Simulation summary

We ran r2SCAN meta-GGA on the bcc Mo(110) / Si-terminated fluorite NiSi2(111) junction (stack given from the bottom upwards, 15:8 matched surface cells, coherency strain up to 1.7%, azimuthal misorientation 5° between successive crystals' close-packed rows) (remark: an idealized interface) and found that its Bader charge transfer per unit area, bottom Mo (positive when this Mo donates electrons) is 2.1 e/nm² and its Q_Bader/A of the upper NiSi2 is -2.1 e/nm². When the reaction Si-C + H2O → Si-OH + H-C of one molecule with one Si-C bond in amorphous organosilica (SiCOH) with a quarter of its siloxane linkages replaced by Si-CH2-Si (represented by Si32C16O48H32) (representative scissile bond of 1.86 Å, attacked Si center bearing 2 O and 2 C, departing C bearing 2 H and 2 Si, angled 108°, 110° and 118° from that bond) is calculated with PBE0-D3(BJ) on r2SCAN+rVV10 geometries (remark: not checked against measurements; the glass is a bond-switching model), the E(pre-reaction complex) − E(empty glass) − E(free molecule) is -0.51 eV. When the reaction [C5H9O2]* + HfCl4 → Cl* + [C5H9O2]HfCl3 at a full inhibitor layer of pivalic acid (bound by tBuCOOH + NH2* → C5H9O2* + NH3; 3.4 per nm²), less one molecule per cell, on amorphous Si3N4 with 4.3×10¹⁴ cm⁻² NH2 and 4.3×10¹⁴ cm⁻² NH (lateral cell area 1.16 nm², under 10 Pa of gas) is calculated with transition-state theory on HSE06-D3(BJ)//r2SCAN+rVV10 (remark: not checked against measurements; an unconfirmed saddle; its edge-sharing tetrahedra may be unusually reactive; one patch of a glass that a learned potential made; the slab has a lower form; with estimated vibrations), the common logarithm of the net per-site reaction rate in s⁻¹ at 150 °C, competition from other reactions ignored is -10.9, the common logarithm of the net per-site reaction rate in s⁻¹ at 250 °C, competition from other reactions ignored is -6.9 and the common logarithm of the net per-site reaction rate in s⁻¹ at 350 °C, competition from other reactions ignored is -6.0. When an O atom (neighbours In at 2.05 Å (which has 5 O), In at 2.06 Å (4 O), In at 2.17 Å (5 O); 3.0 Å from the defect) at an O vacancy (charge +2; the missing O was bonded to 2 In, 1 Ga and 1 Zn; nearest metals In at 2.4 Å, In at 2.5 Å, Zn at 2.5 Å, Ga at 2.9 Å and Ga at 3.4 Å) in melt-quenched amorphous InGaZnO4 (quench rate 3 K/ps) is calculated with HSE06 ΔSCF on r2SCAN geometries (remark: not checked against measurements; a learned potential made the glass; without the cell's charged background, about 0.2 eV higher per unit of positive charge), the O 1s core-level shift (CLS) from the mean O binding energy in the pristine film is 0.16 eV.